Relaxed structures from a DFT study of AlH3(N(CH3)3) adsorbed on Al/Cu-terminated θ-CuAl2(101)

They can include metastable forms and reference structures, such as a clean host or a free molecule. Learned potentials proposed many of the starting structures, and made any amorphous part.

A slab (Al49C3Cu24H12N), relaxed in rev-vdW-DF2 with the first 30 atoms held:
89
Lattice="12.0884 0 0 -3.0221 11.6434 0 0 0 25" pbc="T T F"
Al 3.979 2.763 6
Al 10.023 2.763 6
Al 0.957 6.644 6
Al 7.001 6.644 6
Al -2.065 10.525 6
Al 3.979 10.525 6
Cu 0 1.254 6.348
Cu 6.044 1.254 6.348
Cu 3.022 5.135 6.348
Cu 9.066 5.135 6.348
Cu 0 9.016 6.348
Cu 6.044 9.016 6.348
Al 0.957 3.626 6.696
Al 7.001 3.626 6.696
Al 3.979 7.507 6.696
Al 10.023 7.507 6.696
Al 0.957 11.388 6.696
Al 7.001 11.388 6.696
Al 2.065 1.235 7.896
Al 8.11 1.235 7.896
Al -0.957 5.116 7.896
Al 5.088 5.116 7.896
Al 2.065 8.997 7.896
Al 8.11 8.997 7.896
Cu 3.022 3.607 8.244
Cu 9.066 3.607 8.244
Cu 0 7.488 8.244
Cu 6.044 7.488 8.244
Cu 3.022 11.369 8.244
Cu 9.066 11.369 8.244
Al 5.077 2.09 8.587
Al 11.106 2.083 8.582
Al 2.043 5.942 8.589
Al 8.091 5.966 8.602
Al -0.989 9.839 8.585
Al 5.074 9.848 8.605
Al 0.966 3.555 9.736
Al 0.943 11.336 9.723
Al 7.007 3.579 9.763
Al 10.029 7.448 9.778
Al 3.986 7.462 9.773
Al 7.037 11.33 9.781
Cu 3.017 2.051 10.142
Cu 2.999 9.791 10.118
Cu 9.049 2.039 10.154
Cu -0.019 5.937 10.175
Cu 6.013 5.927 10.161
Cu 9.073 9.787 10.17
Al 1.043 8.244 10.413
Al 1.009 0.474 10.484
Al 7.021 0.51 10.479
Al 3.994 4.378 10.508
Al 10.024 4.37 10.508
Al 6.988 8.244 10.517
Al 11.103 1.954 11.617
Al 2.032 5.872 11.619
H -0.051 8.852 11.65
Al 5.048 2.01 11.659
Al 8.063 5.841 11.678
Al 5.009 9.755 11.675
Cu 3.058 0.437 12.019
Cu 9.08 0.421 12.045
Cu 0.024 4.263 11.998
Cu 9.02 8.149 12.043
Cu 6.05 4.302 12.051
Cu 2.95 8.255 12.146
Al -1.299 9.97 12.206
Al 2.094 10.735 12.245
Al 1.654 2.481 12.337
Al -1.344 6.399 12.336
Al 4.689 6.446 12.335
Al 7.744 2.548 12.358
Al 7.668 10.247 12.373
H -0.083 7.101 13.467
Al 0.867 8.514 13.473
H -0.575 9.451 13.768
H 3.091 7.345 15.194
H 1.675 6.268 15.351
N 1.248 8.338 15.524
H 2.842 9.729 15.494
C 2.152 7.18 15.739
H 1.233 10.436 15.824
H -0.51 7.203 15.851
C 1.891 9.578 16.022
H -0.7 8.964 16.075
C -0.031 8.11 16.241
H 2.359 7.057 16.816
H 2.078 9.5 17.106
H 0.158 7.991 17.321

A slab (Al49C3Cu24H12N), relaxed in rev-vdW-DF2 with the first 30 atoms held:
89
Lattice="12.0884 0 0 -3.0221 11.6434 0 0 0 25" pbc="T T F"
Al 3.979 2.763 6
Al 10.023 2.763 6
Al 0.957 6.644 6
Al 7.001 6.644 6
Al -2.065 10.525 6
Al 3.979 10.525 6
Cu 0 1.254 6.348
Cu 6.044 1.254 6.348
Cu 3.022 5.135 6.348
Cu 9.066 5.135 6.348
Cu 0 9.016 6.348
Cu 6.044 9.016 6.348
Al 0.957 3.626 6.696
Al 7.001 3.626 6.696
Al 3.979 7.507 6.696
Al 10.023 7.507 6.696
Al 0.957 11.388 6.696
Al 7.001 11.388 6.696
Al 2.065 1.235 7.896
Al 8.11 1.235 7.896
Al -0.957 5.116 7.896
Al 5.088 5.116 7.896
Al 2.065 8.997 7.896
Al 8.11 8.997 7.896
Cu 3.022 3.607 8.244
Cu 9.066 3.607 8.244
Cu 0 7.488 8.244
Cu 6.044 7.488 8.244
Cu 3.022 11.369 8.244
Cu 9.066 11.369 8.244
Al 5.06 2.079 8.594
Al 11.101 2.07 8.6
Al 2.031 5.95 8.59
Al 8.079 5.956 8.599
Al -0.988 9.837 8.58
Al 5.08 9.86 8.581
Al 0.949 3.582 9.728
Al 3.945 7.474 9.678
Al 0.966 11.307 9.714
Al 6.994 3.58 9.771
Al 10.04 7.448 9.764
Al 7.008 11.342 9.765
Cu 3.002 2.055 10.149
Cu 5.999 5.906 10.137
Cu 3.02 9.814 10.148
Cu 9.04 2.05 10.16
Cu -0.005 5.922 10.159
Cu 9.048 9.799 10.151
Al 0.946 0.487 10.506
Al 7.021 0.509 10.508
Al 10.039 4.36 10.506
Al 3.863 4.491 10.535
Al 0.994 8.23 10.52
Al 7.014 8.284 10.479
Al 5.051 1.988 11.59
Al 8.081 5.881 11.588
Al -0.997 9.72 11.634
Al 11.085 1.995 11.691
Al 5.043 9.797 11.672
Cu 3.04 0.384 11.955
Cu -0.008 4.31 12.027
Al 2.013 5.903 11.99
Cu 3.025 8.214 12.029
Cu 9.077 8.183 12.047
Cu 9.089 0.43 12.058
Cu 5.974 4.341 12.144
Al 5.087 6.983 12.168
Al 1.678 2.562 12.25
Al 7.74 2.566 12.341
Al 1.656 10.277 12.337
Al -1.337 6.42 12.355
Al 7.76 10.321 12.356
H 5.337 5.477 13.312
H 2.826 2.963 13.543
Al 3.863 4.306 13.458
H 2.697 5.482 13.764
H 5.97 2.667 15.043
H 4.384 1.852 15.165
N 4.34 3.952 15.473
H 6.167 5.024 15.483
C 5.021 2.638 15.596
H 2.416 3.133 15.823
H 4.721 5.995 15.889
C 5.211 5.021 16.021
H 2.555 4.886 16.132
C 3.064 3.919 16.232
H 5.216 2.412 16.658
H 5.392 4.845 17.095
H 3.266 3.712 17.296

A slab (Al49C3Cu24H12N), relaxed in rev-vdW-DF2 with the first 30 atoms held:
89
Lattice="12.0884 0 0 -3.0221 11.6434 0 0 0 25" pbc="T T F"
Al 3.979 2.763 6
Al 10.023 2.763 6
Al 0.957 6.644 6
Al 7.001 6.644 6
Al -2.065 10.525 6
Al 3.979 10.525 6
Cu 0 1.254 6.348
Cu 6.044 1.254 6.348
Cu 3.022 5.135 6.348
Cu 9.066 5.135 6.348
Cu 0 9.016 6.348
Cu 6.044 9.016 6.348
Al 0.957 3.626 6.696
Al 7.001 3.626 6.696
Al 3.979 7.507 6.696
Al 10.023 7.507 6.696
Al 0.957 11.388 6.696
Al 7.001 11.388 6.696
Al 2.065 1.235 7.896
Al 8.11 1.235 7.896
Al -0.957 5.116 7.896
Al 5.088 5.116 7.896
Al 2.065 8.997 7.896
Al 8.11 8.997 7.896
Cu 3.022 3.607 8.244
Cu 9.066 3.607 8.244
Cu 0 7.488 8.244
Cu 6.044 7.488 8.244
Cu 3.022 11.369 8.244
Cu 9.066 11.369 8.244
Al 5.077 2.095 8.587
Al 11.12 2.087 8.593
Al 2.061 5.973 8.593
Al 8.095 5.967 8.592
Al -0.997 9.818 8.588
Al 5.059 9.841 8.61
Al 0.9 11.351 9.669
Al 0.972 3.566 9.76
Al 7.018 3.573 9.755
Al 10.038 7.444 9.768
Al 3.986 7.451 9.804
Al 7.025 11.337 9.757
Cu 9.064 2.047 10.146
Cu 3.007 2.055 10.135
Cu -0.008 5.927 10.14
Cu 6.036 5.925 10.151
Cu 2.989 9.816 10.177
Cu 9.057 9.809 10.151
Al 0.961 0.508 10.5
Al 7.034 0.528 10.472
Al 4.008 4.379 10.471
Al 10.04 4.38 10.513
Al 7.042 8.245 10.505
Al 0.975 8.287 10.527
Al 2.047 5.857 11.585
Al -0.932 9.801 11.64
Al 5.089 9.763 11.602
Al 5.023 2.045 11.653
Al 11.091 2.004 11.665
Al 8.077 5.886 11.653
Cu 9.101 0.43 12.039
Cu 3.007 0.459 12.021
Cu 0.034 4.321 12.039
Cu 6.092 4.288 12.039
Cu 9.117 8.208 12.045
Cu 3.069 8.198 12.113
Al 2.067 10.922 12.193
Al 4.694 6.319 12.35
Al -1.337 6.411 12.341
Al 7.753 10.314 12.346
Al 1.659 2.525 12.355
Al 7.763 2.541 12.354
H 2.264 8.365 13.507
H 2.934 10.982 13.763
Al 3.431 9.426 14.248
H 0.391 8.803 14.795
H 0.563 10.575 14.918
H 4.756 9.295 15.123
C 0.687 9.627 15.459
H 1.975 7.345 15.891
N 2.107 9.458 15.859
H 2.372 11.526 16.223
H 0.041 9.626 16.353
C 2.269 8.162 16.564
C 2.505 10.573 16.753
H 3.321 8.034 16.853
H 3.562 10.459 17.029
H 1.633 8.136 17.465
H 1.883 10.572 17.664

A slab (Al49C3Cu24H12N), relaxed in rev-vdW-DF2 with the first 30 atoms held:
89
Lattice="12.0884 0 0 -3.0221 11.6434 0 0 0 25" pbc="T T F"
Al 3.979 2.763 6
Al 10.023 2.763 6
Al 0.957 6.644 6
Al 7.001 6.644 6
Al -2.065 10.525 6
Al 3.979 10.525 6
Cu 0 1.254 6.348
Cu 6.044 1.254 6.348
Cu 3.022 5.135 6.348
Cu 9.066 5.135 6.348
Cu 0 9.016 6.348
Cu 6.044 9.016 6.348
Al 0.957 3.626 6.696
Al 7.001 3.626 6.696
Al 3.979 7.507 6.696
Al 10.023 7.507 6.696
Al 0.957 11.388 6.696
Al 7.001 11.388 6.696
Al 2.065 1.235 7.896
Al 8.11 1.235 7.896
Al -0.957 5.116 7.896
Al 5.088 5.116 7.896
Al 2.065 8.997 7.896
Al 8.11 8.997 7.896
Cu 3.022 3.607 8.244
Cu 9.066 3.607 8.244
Cu 0 7.488 8.244
Cu 6.044 7.488 8.244
Cu 3.022 11.369 8.244
Cu 9.066 11.369 8.244
Al 5.08 2.098 8.577
Al 11.115 2.087 8.584
Al 2.032 5.948 8.569
Al 8.101 5.954 8.594
Al -0.975 9.847 8.589
Al 5.064 9.844 8.582
Al 4.001 7.432 9.705
Al 7 11.332 9.75
Al 0.95 11.37 9.707
Al 0.973 3.563 9.757
Al 7.024 3.551 9.762
Al 10.04 7.444 9.758
Cu 3.016 2.048 10.136
Cu 9.056 2.036 10.14
Cu 6.051 5.899 10.121
Cu 9.027 9.805 10.124
Cu 0.018 5.921 10.219
Cu 2.973 9.814 10.17
Al 0.974 0.499 10.477
Al 7.008 0.505 10.501
Al 10.001 4.384 10.516
Al 0.98 8.2 10.517
Al 7.007 8.242 10.496
Al 3.992 4.359 10.551
Al -1.052 9.77 11.603
Al 5.058 9.77 11.606
Al 11.065 1.943 11.655
Al 5.047 1.977 11.66
Al 8.091 5.897 11.686
Al 2.047 5.733 11.767
Cu 3.129 8.158 11.947
Cu 3.053 0.423 12.002
Cu 9.075 0.41 12.036
Cu -0.067 4.232 12.016
Cu 6.097 4.297 12.039
Cu 9.063 8.194 12.015
Al 1.645 2.475 12.338
Al 7.716 2.494 12.35
Al 4.822 6.451 12.276
Al 7.715 10.281 12.34
Al -1.259 6.527 12.362
Al 1.559 10.206 12.372
H 1.581 5.858 13.444
Al 1.462 7.65 13.606
H -0.198 7.304 13.66
H 1.099 9.393 13.881
H 3.561 6.059 15.198
H 3.984 8.458 15.165
N 2.106 7.559 15.562
H 2.682 9.602 15.602
H 1.963 5.444 15.7
C 3.119 8.619 15.821
C 2.707 6.233 15.867
H 0.179 6.996 16.247
H 0.478 8.758 16.199
C 0.923 7.782 16.433
H 3.047 6.213 16.916
H 3.434 8.58 16.877
H 1.226 7.758 17.493

A slab (Al49C3Cu24H12N), relaxed in rev-vdW-DF2 with the first 30 atoms held:
89
Lattice="12.0884 0 0 -3.0221 11.6434 0 0 0 25" pbc="T T F"
Al 3.979 2.763 6
Al 10.023 2.763 6
Al 0.957 6.644 6
Al 7.001 6.644 6
Al -2.065 10.525 6
Al 3.979 10.525 6
Cu 0 1.254 6.348
Cu 6.044 1.254 6.348
Cu 3.022 5.135 6.348
Cu 9.066 5.135 6.348
Cu 0 9.016 6.348
Cu 6.044 9.016 6.348
Al 0.957 3.626 6.696
Al 7.001 3.626 6.696
Al 3.979 7.507 6.696
Al 10.023 7.507 6.696
Al 0.957 11.388 6.696
Al 7.001 11.388 6.696
Al 2.065 1.235 7.896
Al 8.11 1.235 7.896
Al -0.957 5.116 7.896
Al 5.088 5.116 7.896
Al 2.065 8.997 7.896
Al 8.11 8.997 7.896
Cu 3.022 3.607 8.244
Cu 9.066 3.607 8.244
Cu 0 7.488 8.244
Cu 6.044 7.488 8.244
Cu 3.022 11.369 8.244
Cu 9.066 11.369 8.244
Al 5.066 2.075 8.588
Al 11.101 2.072 8.587
Al 2.034 5.956 8.586
Al 8.082 5.956 8.587
Al 5.061 9.846 8.585
Al -0.966 9.856 8.585
Al 0.96 3.567 9.731
Al 10.002 7.496 9.675
Al 7.017 3.555 9.762
Al 3.99 7.449 9.751
Al 0.966 11.334 9.758
Al 7.003 11.316 9.754
Cu 3 2.03 10.124
Cu 6.026 5.918 10.142
Cu 2.989 9.792 10.142
Cu 9.075 2.035 10.196
Cu -0.04 5.908 10.151
Cu 9.047 9.821 10.151
Al 0.94 0.511 10.539
Al 6.968 0.489 10.49
Al 10.044 4.336 10.535
Al 4.005 4.354 10.49
Al 0.935 8.252 10.512
Al 7.011 8.252 10.489
Al 2.069 5.886 11.561
Al 5.01 9.711 11.647
Al 5.013 1.995 11.655
Al 8.07 5.875 11.65
Al -1.018 9.752 11.655
Al 11.084 1.892 11.772
Cu 3.041 0.409 12.043
Cu 8.995 0.363 12.017
Cu 6.055 4.309 12.029
Cu 3.023 8.172 12.034
Cu 9.038 8.213 12.038
Cu 0.064 4.345 12.098
Al -1.33 6.57 12.188
Al 7.64 2.477 12.334
Al 1.764 2.56 12.263
Al 4.709 6.417 12.339
Al 1.657 10.264 12.341
Al 7.657 10.256 12.351
H -0.563 5.252 13.39
H 10.755 1.88 13.617
Al 10.747 3.557 13.891
H 9.264 4.012 14.279
H 1.534 3.754 15.218
H 0.978 2.067 15.364
H 0.054 5.58 15.745
C 0.908 3.07 15.805
N -0.501 3.534 15.767
H 10.811 1.6 16.157
C -0.588 4.907 16.329
H 10.462 5.259 16.27
H 9.7 2.949 16.536
C 10.744 2.613 16.576
H 1.265 3.042 16.849
H -0.256 4.904 17.38
H 11.093 2.606 17.621
